First-principles data

Task: estimate the r2SCAN+rVV10 result for the silver cadmium gallium telluride AgCdGaTe$_3$ in Cm, No. 8.
Answer: stiffness coefficient c$_{11}$ 75.6 GPa, stiffness coefficient c$_{12}$ 30.1 GPa, stiffness coefficient c$_{13}$ 35.9 GPa, stiffness coefficient c$_{22}$ 67.0 GPa, stiffness coefficient c$_{23}$ 36.7 GPa and stiffness coefficient c$_{33}$ 67.7 GPa

Task: estimate the r²SCAN result for BiB$_3$S$_6$ in P1, No. 1.
Answer: stiffness coefficient c$_{45}$ -4.1 GPa, stiffness coefficient c$_{46}$ 0.5 GPa and stiffness coefficient c$_{56}$ 0.9 GPa

Q: What does r²SCAN give for the magnesium hafnium zirconium nitride Mg$_3$HfZr$_2$N$_6$ in C2/m, No. 12?
A: The stiffness coefficient c$_{46}$ is 41.0 GPa.

Task: estimate the r²SCAN result for the scandium iron germanide ScFe$_6$Ge$_6$ in P6/mmm, No. 191.
Answer: stiffness coefficient c$_{11}$ 252 GPa, stiffness coefficient c$_{12}$ 68.5 GPa, stiffness coefficient c$_{13}$ 59.4 GPa, stiffness coefficient c$_{33}$ 327 GPa and stiffness coefficient c$_{44}$ 68.1 GPa

Q: What does r²SCAN give for WZn7 in Fm-3m?
A: The stiffness coefficient c$_{11}$ is 171 GPa, the stiffness coefficient c$_{12}$ is 101 GPa and the stiffness coefficient c$_{44}$ is 79.4 GPa.

Task: estimate the r²SCAN result for intermetallic Fe$_2$GaAl in I4/mmm, No. 139 (remark: elastically unstable).
Answer: stiffness coefficient c$_{11}$ 270 GPa, stiffness coefficient c$_{12}$ 0.1 GPa, stiffness coefficient c$_{13}$ 83.9 GPa, stiffness coefficient c$_{33}$ 286 GPa, stiffness coefficient c$_{44}$ 92.5 GPa and stiffness coefficient c$_{66}$ -18.0 GPa

Q: What does r2SCAN+rVV10 give for C$_{15}$H$_{13}$KN$_2$OS$_2$ in P$\bar{1}$, No. 2?
A: The stiffness coefficient c$_{11}$ is 25.6 GPa, the stiffness coefficient c$_{12}$ is 5.7 GPa, the stiffness coefficient c$_{13}$ is 3.0 GPa, the stiffness coefficient c$_{22}$ is 25.6 GPa, the stiffness coefficient c$_{23}$ is 10.4 GPa and the stiffness coefficient c$_{33}$ is 29.9 GPa.

Q: What does r²SCAN give for intermetallic V$_4$W$_3$Mo$_4$ in C2/m, No. 12?
A: The stiffness coefficient c$_{46}$ is -27.2 GPa.